Simulation summary

When one Ga atom on free-standing monolayer 1H-WS2 with a vacancy of one W and all its six S neighbours is calculated with HSE06+rVV10 on r2SCAN+rVV10 geometries (remark: the same calculation in r2SCAN+rVV10 missed its lab check; the empty opening is metastable), the binding energy at the global-minimum site with respect to the free atom, positive if bound is 6.66 eV and the ΔE_min (ref. adatom on pristine sheet) is -5.66 eV. We ran PBEsol on randomly distributed substitutional Cl on C sites in cubic TaC (Fm-3m) (2.9 defects per 100 lattice sites, i.e. 6% of the C sublattice) and found that its root mean square deviation (RMSD) of atomic positions from the lattice sites is 0.13 Å and its largest principal strain against the perfect crystal at equal volume (in any cell, uncertain by up to 2 points) is 0.2 %. When the aqueous Si(OH)3-OSiH3 + H3PO4 + H3O⁺ reaction (Si–O cleavage, SiO2 cluster model) (3 additional explicit water molecules, 1 M preassociated etchant, associative pathway) is calculated with ωB97M-V/C-PCM//B3LYP-D4 (remark: this method missed its lab check), the ΔGRC relative to isolated reactants (T = 25 °C) is 11.7 kJ/mol, the relative Gibbs free energy of TS1 (Si-O bond forming and 2 H transfers, 25 °C, separated reactants set to zero) is 55.4 kJ/mol, the ΔG for forming the first intermediate, an adduct, from the separate reactants at 25 °C is 47.2 kJ/mol, the Gibbs free energy change from the isolated reactants to the second transition state (hydrogen transfer) at 25 °C is 79.3 kJ/mol, the Gibbs free energy of the second intermediate (adduct) relative to the separated reactants at 25 °C is 60.1 kJ/mol and the relative Gibbs energy of TS3 (Si-O scission and H transfer, 25 °C, separated reactants = 0) is 62.0 kJ/mol. We ran harmonic transition-state theory on r2SCAN+rVV10//rev-vdW-DF2 on the surface reaction CHNH_ads → CH_ads + NH_ads over Ni(111) (remark: the same calculation in rev-vdW-DF2 missed its lab check on barriers) and found that its log₁₀ of the forward rate constant kf (s⁻¹) at 200 °C is 4.0, its log₁₀ of the forward rate constant kf (s⁻¹) at 300 °C is 5.5, its log₁₀ of the forward rate constant kf (s⁻¹) at 400 °C is 6.7 and its log10 of the reverse rate constant in s⁻¹ at 300 °C, per site at unit coverages is 2.2. We ran harmonic transition-state theory on r2SCAN+rVV10//rev-vdW-DF2 on CH3O(ads) → HCHO(ads) + H(ads) on Si-terminated TaSi2(10-12) (remark: the same calculation in rev-vdW-DF2 missed its lab check on barriers) and found that its log₁₀ of the forward rate constant kf (s⁻¹) at 200 °C is -3.4, its log₁₀ of the forward rate constant kf (s⁻¹) at 300 °C is -0.6 and its log₁₀ of the forward rate constant kf (s⁻¹) at 400 °C is 1.4. When an isolated neutral Al–Os atom pair (lowest state found, E(AB) − E(A) − E(B)) is calculated with scalar-relativistic PBE0 (remark: not checked against measurements), the interaction energy ΔE_int at 0.6 Å is 780.0 eV, the interaction energy ΔE_int at 0.7 Å is 459.7 eV and the interaction energy ΔE_int at 0.8 Å is 283.8 eV. We ran RPBE on a Si dangling bond (backed by three O) near the interface of SiO2 on Si0.75Ge0.25(110) strained to Si (4.3 Å into the amorphous SiO2 from interface 2, total charge 0, reaction: Si• + HF → Si-F + H) (remark: one path at one site in one model; not checked against measurements) and found that its energy of the initial state with respect to the neutral dangling bond plus free HF is 0.43 eV, its transition-state energy relative to the isolated neutral dangling bond and gas-phase HF is 1.11 eV, its final-state energy relative to the isolated neutral dangling bond and gas-phase HF is -0.33 eV and its energy of the separated products relative to the separated reactants is -0.58 eV. We ran r2SCAN + transition-state theory with r2SCAN vibrations on atomic Os adsorbed on the Al-terminated (100) facet of OsAl (structure type CsCl) (unreconstructed, termination with the lowest surface energy) (remark: this method missed its lab check on pure metals' adatoms; uses lower magnetic states in which it wasn't relaxed) and found that its log10 of the defect diffusion coefficient in cm²/s at 300 °C is -17.1, its log10 of the mass-transfer surface diffusivity δs·Ds in cm^3/s at 100 °C, stoichiometric composition is -62.2, its log10 of the mass-transfer surface diffusivity δs·Ds in cm^3/s at 300 °C, stoichiometric composition is -43.1 and its log10 of the mass-transfer surface diffusivity δs·Ds in cm^3/s at 400 °C, stoichiometric composition is -37.8. We ran DD-r2SCAN on the Vac_Hf defect in tetragonal HfSiO4 (I4_1/amd) (μ_tot(q = +2) = 2 μB, μ_tot(q = +1) = 1 μB, q = +1 in a metastable atomic configuration) and found that its mass-weighted lattice relaxation ΔQ between the +2 and +1 charge states is 2.69 amu^½ Å and its maximum ionic displacement between the +2 and +1 charge states is 0.17 Å. When the Sn_Al defect in monoclinic YAl3N4 (Cm) (ordered alloy, Wyckoff position 2a, coordinated by 4 N at an average distance of 1.96 Å) is calculated with HSE06 (remark: the host's gap may be too narrow; this method missed its lab check), the (1+/1−) defect level above the top of the valence band is 2.80 eV and the (1+/1−) defect level below the bottom of the conduction band is 0.94 eV. When the etch step (*O)3SnF + HF(g) → (*O)2SnF2···*OH (HF adding across the Sn-O back bond; Sn in place of the reacting Si atom) on α-cristobalite SiO2(101) surface with 4.9 single silanols/nm² (cell area 1.63 nm²) is calculated with HSE06-D3(BJ)//r2SCAN+rVV10 with a ωB97M-V cluster correction (remark: r2SCAN+rVV10 missed its lab check on barriers; a lower adsorbed state, with the proton already passed, may exist), the E(TS) − E(adsorbed reactants) is 0.29 eV. We ran rev-vdW-DF2//r2SCAN+rVV10 on the reaction [C4H9O3P]H* + Ru(EtCp)2 → [C4H9O3P]Ru(EtCp)* + EtCpH (Ru(EtCp)2 = bis(ethylcyclopentadienyl)ruthenium) at a full inhibitor layer of butylphosphonic acid (bound by BuPO3H2 + H* → PC4H10O3* + H2; 5.1 per nm²) on Si(100)-(2×1), with one H on each dimer atom (1.18 nm² cell) (remark: not checked against measurements; from a constrained structure, not a true saddle) and found that its transition-state energy referenced to the reactants at infinite separation is 6.26 eV and its ETS − EIS, with the adsorbed state as initial state (IS) is 6.82 eV. When the band of the N-H stretch of hydrogen-bonded NH3 bonded to Al (the lower in wavenumber of 2 such; 3 modes per cell) on NH2/NH3-terminated AlN(0001) (3:1 ratio, all surface Al atoms capped) (1.0 nm² surface cell) is calculated with rev-vdW-DF2 (remark: the slab has an unscreened polarization field), the mean bond distance of the stretching bonds is 1.056 Å. We ran transition-state theory on r2SCAN+rVV10 (no better than guessing on published processes) on the initial uptake of bis(ethylcyclopentadienyl)ruthenium with no inhibitor on pristine Ru(0001) compared to a-TiO2 with a surface OH density of 4.1 per nm² (precursor partial pressure 10 Pa) (remark: this method missed its lab check on sticking probabilities; first steps on ideal surfaces, not a film's selectivity; one patch of a glass that a learned potential made; the limits are for a further step that takes 1 s or no time; this approach missed its lab check on selectivity; uptake on Ru(0001) may be too high) and found that its lower limit of log_10[R_uptake(Ru(0001))/R_uptake(TiO2)] at 150 °C is 0.0 and its log10(uptake rate on Ru(0001) / uptake rate on TiO2) at 150 °C, upper limit is 13.8. When solid Sn(C6H6NSe)(Me)2Cl (C6H6NSe has SMILES Cc1cccnc1[Se-]) (molecular crystal, space group P21/c, 4 formula units per primitive cell) is calculated with rev-vdW-DF2, the shortest intermolecular H···H distance is 2.25 Å and the minimum intermolecular Sn–Cl distance is 4.11 Å. We ran rev-vdW-DF2//r2SCAN+rVV10 on the etch step Cl2(g) → Cl (on a further Ge) + Cl (on a further Si), with the surface's Si-Ge parted (the first reaction of Cl2 near the Si-Ge dimer bond of (*Ge)2(*GeH)SiH) on (100)-(2×1) Si0.5Ge0.5 with one H on each dimer atom (Ge site with initial d(Ge–H) = 1.54 Å and d(Ge–Si) = 2.40, 2.41, 2.44 Å, 1.22 nm² supercell) (remark: r2SCAN+rVV10 missed its lab check on barriers; another bond may react more easily; one random arrangement of the alloy) and found that its forward activation barrier starting from the adsorbed reactant is 0.18 eV, its energy of the TS referenced to the separated reactants is -0.08 eV, its Eb,rev is 2.96 eV and its overall activation energy, taken as the largest climb from any state to a later one is 0.18 eV. We ran PBE0-D3(BJ)//ωB97X-D3(BJ) on the gas-phase dissociative electron attachment e⁻ + AlH(NHMe) → AlH⁻ + NHMe (remark: not checked against measurements) and found that its 0 K thermochemical threshold energy is 2.46 eV. We ran r2SCAN + Landauer transport on high-Σ asymmetric grain boundary in fcc Cu (Σ75, 52.2°, planes (3 -4 0)/(2 -11 10)) with interstitial F (site at rank 1 of 62 in descending stability according to a machine-learned interatomic potential, solute atoms per area 1.04 nm⁻²) (remark: this method missed its lab check on pure metals' clean boundaries) and found that its segregation-induced change in GB specific resistance is 0.068 fΩ m², its RA is 0.264 fΩ m², its average probability of electron reflection is 23.5 % and its Landauer conductance divided by cross-sectional area is 0.8931 ×10¹⁵ S/m². When the layered Ruddlesden-Popper perovskite Sr2HfO4 ((001) film, +2% epitaxial strain, P42/ncm structure) is calculated with r2SCAN+rVV10 (remark: not checked against measurements), the strain energy relative to the unstrained cell is 62.2 meV per formula unit and the ½(σ11 + σ22) in the film plane (positive when tensile) is 4.6 GPa. We ran r2SCAN on wurtzite AlN with La on 16.7% of the cation sites ((0001) film at +3% biaxial strain, one quasi-random Al40La8N48 cell, single domain) (remark: the same calculation in r2SCAN+rVV10 missed its lab check) and found that its d33,f along the film normal is 6.20 pm/V. When Mg segregant at the Ta-terminated Cu(111)/WC-type TaN(0001) coincidence interface (interfacial solute density of one atom per 0.66 nm², 4:3 surface cells in coincidence at 30°, TaN side strained by -0.6% and -0.6%) is calculated with RPBE (remark: not checked against measurements; an idealized interface, with no sites tried inside the TaN), the segregation energy at the preferred site with respect to the substitutional position in bulk Cu (negative = exothermic) is -0.08 eV. When a Ga atom (bonded to 4 O; 3.88 Å from the defect) at interstitial H (charge -1; as a hydroxyl; nearest metals Zn at 2.4 Å, Zn at 2.4 Å, Ga at 3.1 Å, In at 3.4 Å and Ga at 3.4 Å) in non-crystalline In–Ga–Zn oxide with [In]:[Ga]:[Zn] = 1:1:4 is calculated with LAK on r2SCAN geometries (remark: such values missed their lab check; a learned potential made the glass; metals trap two of the electrons, and in HSE06 such forms are almost never as stable as charge +1), the ⁷¹Ga quadrupole coupling constant (C_Q) is -14.7 MHz. We ran ωB97M-V//r2SCAN+rVV10 on the reaction N-H* + Hf(MeCp)2Me2 → N-Hf(MeCp)2Me* + CH4 (Hf(MeCp)2Me2 = dimethylbis(methylcyclopentadienyl)hafnium) on NH2/NH-terminated amorphous Si3N4 (4.3 NH2/nm², 4.3 NH/nm²) (surface cell area 2.33 nm²) (remark: r2SCAN+rVV10 missed its lab check on barriers; its edge-sharing tetrahedra may be unusually reactive; one patch of a glass that a learned potential made; the slab has a lower form) and found that its ETS − EIS, with the adsorbed state as initial state (IS) is 1.17 eV and its transition-state energy referenced to the reactants at infinite separation is 0.20 eV. We ran ωB97M-V//ωB97X-D3(BJ) on the gas-phase dissociative electron attachment e⁻ + P(NH2)2 → P(NH2)⁻ + NH2 (remark: not checked against measurements) and found that its 0 K thermochemical threshold energy is 2.79 eV. When silicon-doped Hf0.5Zr0.5O2, orthorhombic, space group Pbcn (No. 60), 18.8% cation-site doping (zero pressure, one Hf13Zr13Si6O64 SQS) is calculated with r2SCAN+rVV10, the mean net Bader charge of Si is 3.31 e, the mean net Bader charge of Hf is 2.72 e, the mean net Bader charge of Zr is 2.69 e and the mean net Bader charge of O is -1.41 e. We ran a mean-field microkinetic model on r2SCAN+rVV10//rev-vdW-DF2 (worse than guessing on published processes) on thermal ALD of RuAl on Al-terminated RuAl(100) from Ru3(CO)12, then Al(CH3CH(CH2)CH3)3 (doses: 10 Pa for 2 s then 100 Pa for 10 s, with 5 s purges) (remark: this model missed its lab check; growth from the precursor alone may be false; the model has no sink for the precursor's carbon, so any that stays limits growth; no growth of RuAl, with solid C favoured; that may be false, as this functional puts deposition too far uphill; the co-reactant alone keeps depositing its own metal) and found that its net growth per cycle (GPC) of Al at 400 °C is 0.00 atoms/nm² and its net growth per cycle (GPC) of Ru at 400 °C is 0.00 atoms/nm². When the Y_Ga defect in CuAu-ordered Ga0.5Al0.5As (ordered alloy) is calculated with r2SCAN, the net atomic charge of Y from Bader analysis, defect charge state 0 is 1.80 e. We ran r2SCAN-D4//ωB97X-D3(BJ) on the gas-phase dissociative ionization e⁻ + SeMe(CF3) → Se(CF3) + CH3⁺ + 2 e⁻ (remark: not checked against measurements) and found that its 0 K thermochemical threshold energy is 12.80 eV. When a C dangling bond (backed by three C, a C on a Si site of the top layer) near the interface of SiO2 on the polar faces of 4H-SiC (model 4) (0.9 Å into the 4H-SiC from interface 1, the Si face, (0001), of 4H-SiC against SiO2, total charge +1, reaction: C-H → bare C + H in a nearby bond) is calculated with r2SCAN (remark: one path at one site in one model; the bonds that change differ from those named; the same calculation in HSE06 missed its lab check), the energy of the transition state relative to the neutral passivated site alone and a hole at the valence edge of 4H-SiC is 2.41 eV and the energy of the final state relative to the neutral passivated site alone and a hole at the valence edge of 4H-SiC is 2.28 eV. When CO2/Rh(211) is calculated with rev-vdW-DF2 (remark: this method missed its lab check), the adsorption energy E_ads (negative = bound) is -0.69 eV and the ΔEf (vs. H2O(g), CH4(g), H2(g)) is 1.29 eV. We ran transition-state theory on r2SCAN+rVV10 on the reaction MoOCl4 → MoOCl3* + Cl* on amorphous TiO2 with 4.1 OH per 100 Å² of surface (supercell area 1.46 nm², p_gas = 10 Pa) (remark: this method missed its lab check on sticking probabilities; a lower path may exist; one patch of a glass that a learned potential made) and found that its log10 of the prefactor of the reaction from the adsorbed state in s⁻¹ at 250 °C is 11.9 and its log10 of the rate constant from the adsorbed state in s⁻¹ at 250 °C is 6.8. We ran r2SCAN on an extra Pb atom in organosilicate glass (SiCOH) with two methyl groups to three Si (charge +1, mean over cells) (remark: the glass is a bond-switching model) and found that its QTAIM charge of Pb at the transition state of migration is 0.84 e, its N↑ − N↓ at the saddle point of migration is 1 μ_B, its nearest-neighbor distance of Pb at the transition state of migration is 2.58 Å and its strain energy of the glass at the transition state of migration is 0.56 eV.